Calculated properties

At the DFT-r2SCAN level, Na5Fe6Ge2As4 (space group Cm) shows a density of 4.42 g/cm³, a cohesive energy of 3.33 eV/atom and a states at Fermi level of 0.212 per eV per atom.
At the DFT-PBE level, LaMn2Al2B (space group P4/mmm) shows a shear modulus of 82 GPa and a Young's modulus of 197 GPa.